{"formula": "amorphous Ga-Zn oxide (Ga:Zn = 1:5)", "case": "Zn atom (bonded to 4 O at 1.95 to 2.09 Å) (the lower in coupling of 2 such), defect-free, quenched sample 6", "xc": "r²SCAN", "remark": "such values missed their lab check; a learned potential made the glass", "C_Q(⁶⁷Zn) [MHz]": 34.7, "η (EFG)": 0.26}
{"formula": "amorphous Ga-Zn oxide (Ga:Zn = 1:1)", "case": "Zn atom (bonded to 4 O; 3.43 Å from the defect) at interstitial H (charge -1; as H on metal; nearest metals Zn at 1.6 Å, Zn at 1.7 Å, Ga at 2.8 Å, Ga at 3.3 Å and Zn at 3.4 Å)", "xc": "LAK on r2SCAN geometries", "remark": "such values missed their lab check; a learned potential made the glass; usually not the lowest form at this charge; includes a lasting rearrangement of the glass; the sign means little, as η is near 1", "C_Q(⁶⁷Zn) [MHz]": -11.9}
{"formula": "amorphous In-Ga-Zn oxide (In:Ga:Zn = 1:1:4)", "case": "Zn atom (bonded to 4 O at 1.92 to 1.99 Å), defect-free, quenched sample 6", "xc": "HSE06 on r2SCAN geometries", "remark": "such values missed their lab check; a learned potential made the glass", "C_Q(⁶⁷Zn) [MHz]": 14.5}
{"formula": "amorphous gallium-zinc oxide (1:2 Ga:Zn)", "case": "Zn atom (bonded to 4 O; to 5 O without the defect; 2.71 Å from the defect) at an O vacancy holding one H (charge -1; as H on metal; the missing O was bonded to 4 Zn; nearest metals Zn at 1.7 Å, Zn at 2.0 Å, Zn at 2.3 Å, Zn at 2.7 Å and Zn at 3.3 Å)", "xc": "r²SCAN", "remark": "such values missed their lab check; a learned potential made the glass; it may ionize in a larger cell; metals trap two of the electrons, and in HSE06 such forms are almost never as stable as charge +1; includes a lasting rearrangement of the glass", "C_Q(⁶⁷Zn) [MHz]": 26.9, "η (EFG)": 0.28}
{"formula": "amorphous indium-zinc oxide (1:5 In:Zn)", "case": "Zn atom (bonded to 4 O; 3.45 Å from the defect) at an O vacancy holding two H (charge +2; as one H on metal and a hydroxyl; the missing O was bonded to 2 In and 2 Zn; nearest metals Zn at 1.9 Å, Zn at 1.9 Å, In at 2.6 Å, In at 2.9 Å and Zn at 3.3 Å)", "xc": "r²SCAN", "remark": "such values missed their lab check; a learned potential made the glass; the sign means little, as η is near 1", "C_Q(⁶⁷Zn) [MHz]": 22.0, "η (EFG)": 0.95}
{"formula": "amorphous In-Zn oxide (In:Zn = 1:2)", "case": "Zn atom (bonded to 4 O at 1.88 to 1.96 Å), defect-free, quenched sample 4", "xc": "r²SCAN", "remark": "such values missed their lab check; a learned potential made the glass", "C_Q(⁶⁷Zn) [MHz]": 18.9, "η (EFG)": 0.69}
{"formula": "amorphous In-Ga-Zn-O (In:Ga:Zn = 2:1:3)", "case": "Zn atom (bonded to 4 O; 3.10 Å from the defect) at interstitial H (charge +1; as a hydroxyl; nearest metals Ga at 2.5 Å, In at 2.5 Å, Ga at 2.8 Å, Zn at 2.9 Å and In at 2.9 Å)", "xc": "r²SCAN", "remark": "such values missed their lab check; a learned potential made the glass", "C_Q(⁶⁷Zn) [MHz]": 12.3, "η (EFG)": 0.39}
{"formula": "amorphous In-Ga-Zn oxide (In:Ga:Zn = 2:1:1)", "case": "Zn atom (bonded to 5 O; 3.92 Å from the defect) at an O vacancy holding one H (charge -1; as H on metal; the missing O was bonded to 1 Ga and 2 Zn; nearest metals Zn at 1.6 Å, Ga at 1.6 Å, Zn at 2.6 Å, Zn at 2.7 Å and Zn at 3.4 Å)", "xc": "r²SCAN", "remark": "such values missed their lab check; a learned potential made the glass; it may ionize in a larger cell; metals trap two of the electrons, and in HSE06 such forms are almost never as stable as charge +1", "C_Q(⁶⁷Zn) [MHz]": -24.7, "η (EFG)": 0.57}
{"formula": "amorphous indium-zinc oxide (1:3 In:Zn)", "case": "Zn atom (bonded to 5 O; 3.48 Å from the defect) at an O vacancy with one H 2.5 Å away (charge -1; as H on metal; the missing O was bonded to 1 In and 3 Zn; the metals nearest to the vacant site are Zn at 1.5 Å, Zn at 1.7 Å, In at 2.1 Å, Zn at 2.1 Å and Zn at 3.1 Å)", "xc": "HSE06 on r2SCAN geometries", "remark": "such values missed their lab check; a learned potential made the glass; it may ionize in a larger cell; metals trap two of the electrons, and in HSE06 such forms are almost never as stable as charge +1; the sign means little, as η is near 1", "C_Q(⁶⁷Zn) [MHz]": -14.5}
{"formula": "amorphous In-Ga-Zn-O (In:Ga:Zn = 1:3:6)", "case": "Zn atom (bonded to 4 O; 2.84 Å from the defect) at interstitial H (charge -1; as H on metal; nearest metals Zn at 1.6 Å, Zn at 1.7 Å, Zn at 2.8 Å, Zn at 2.8 Å and Ga at 2.9 Å)", "xc": "HSE06 on r2SCAN geometries", "remark": "such values missed their lab check; a learned potential made the glass; usually not the lowest form at this charge; includes a lasting rearrangement of the glass", "C_Q(⁶⁷Zn) [MHz]": 13.6}
{"formula": "amorphous indium-zinc oxide (2:1 In:Zn)", "case": "Zn atom (bonded to 4 O at 1.95 to 2.03 Å), non-defective cell, melt-quench realization 3", "xc": "r²SCAN", "remark": "such values missed their lab check; a learned potential made the glass", "C_Q(⁶⁷Zn) [MHz]": -8.2, "η (EFG)": 0.82}
{"formula": "amorphous In-Ga-Zn oxide (In:Ga:Zn = 3:1:1)", "case": "Zn atom (neighbours O at 1.99, 2.01 and 2.04 Å; H at 1.63 Å; nearest metal Zn at 3.16 Å; 1.63 Å from the defect) at interstitial H (charge -1; as H on metal; nearest metals Zn at 1.6 Å, In at 2.3 Å, In at 2.6 Å, Zn at 3.7 Å and Ga at 3.7 Å)", "xc": "r²SCAN", "remark": "such values missed their lab check; a learned potential made the glass; usually not the lowest form at this charge; includes a lasting rearrangement of the glass; the sign means little, as η is near 1", "C_Q(⁶⁷Zn) [MHz]": -12.0, "η (EFG)": 0.91}
{"formula": "amorphous In-Ga-Zn oxide (In:Ga:Zn = 1:4:1)", "case": "Zn atom (bonded to 5 O; 3.78 Å from the defect) at interstitial H (charge -1; as a hydroxyl; nearest metals Ga at 2.5 Å, In at 2.7 Å, In at 2.8 Å, In at 3.2 Å and Ga at 3.2 Å)", "xc": "HSE06 on r2SCAN geometries", "remark": "such values missed their lab check; a learned potential made the glass; metals trap two of the electrons, and in HSE06 such forms are almost never as stable as charge +1", "C_Q(⁶⁷Zn) [MHz]": -30.0}
{"formula": "amorphous Ga-Zn oxide (Ga:Zn = 2:1)", "case": "Zn atom (bonded to 4 O; 3.36 Å from the defect) at interstitial H (charge -1; as H on metal; nearest metals Ga at 1.6 Å, Zn at 1.8 Å, Ga at 3.0 Å, Ga at 3.1 Å and Ga at 3.2 Å)", "xc": "HSE06 on r2SCAN geometries", "remark": "such values missed their lab check; a learned potential made the glass; usually not the lowest form at this charge; includes a lasting rearrangement of the glass", "C_Q(⁶⁷Zn) [MHz]": 19.6}
{"formula": "amorphous In-Ga-Zn-O (In:Ga:Zn = 5:1:6)", "case": "Zn atom (bonded to 4 O; 2.70 Å from the defect) at an O vacancy holding two H (charge 0; as two H on metals; the missing O was bonded to 1 In and 2 Zn; nearest metals Zn at 1.9 Å, In at 2.1 Å, Zn at 2.1 Å, Zn at 2.8 Å and Zn at 3.0 Å)", "xc": "HSE06 on r2SCAN geometries", "remark": "such values missed their lab check; a learned potential made the glass; includes a lasting rearrangement of the glass", "C_Q(⁶⁷Zn) [MHz]": 33.2}
{"formula": "amorphous indium-zinc oxide (1:1 In:Zn)", "case": "Zn atom (bonded to 4 O; 2.97 Å from the defect) at an O vacancy (charge +2; the missing O was bonded to 2 In and 2 Zn; nearest metals In at 2.4 Å, In at 2.7 Å, Zn at 2.7 Å, Zn at 2.7 Å and Zn at 2.7 Å)", "xc": "HSE06 on r2SCAN geometries", "remark": "such values missed their lab check; a learned potential made the glass", "C_Q(⁶⁷Zn) [MHz]": 23.5}
{"formula": "amorphous In-Ga-Zn-O (In:Ga:Zn = 2:1:2)", "case": "Zn atom (bonded to 4 O; 3.98 Å from the defect) at an O vacancy (charge +2; the missing O was bonded to 1 In, 1 Ga and 1 Zn; nearest metals Ga at 1.9 Å, Zn at 2.0 Å, In at 2.6 Å, Ga at 3.3 Å and Ga at 3.3 Å)", "xc": "r²SCAN", "remark": "such values missed their lab check; a learned potential made the glass; includes a lasting rearrangement of the glass", "C_Q(⁶⁷Zn) [MHz]": 17.7, "η (EFG)": 0.58}
{"formula": "amorphous In-Ga-Zn-O (In:Ga:Zn = 1:3:2)", "case": "Zn atom (bonded to 4 O; 3.09 Å from the defect) at an O vacancy holding one H (charge -1; as H on metal; the missing O was bonded to 2 Ga and 2 Zn; nearest metals Ga at 1.8 Å, Zn at 2.2 Å, Ga at 2.4 Å, Zn at 3.3 Å and Ga at 3.6 Å)", "xc": "LAK on r2SCAN geometries", "remark": "such values missed their lab check; a learned potential made the glass; metals trap two of the electrons, and in HSE06 such forms are almost never as stable as charge +1", "C_Q(⁶⁷Zn) [MHz]": 22.6}
{"formula": "amorphous In-Ga-Zn-O (In:Ga:Zn = 4:1:1)", "case": "Zn atom (bonded to 4 O at 1.95 to 2.14 Å), non-defective cell, melt-quench realization 6", "xc": "r²SCAN", "remark": "such values missed their lab check; a learned potential made the glass", "C_Q(⁶⁷Zn) [MHz]": 21.3, "η (EFG)": 0.25}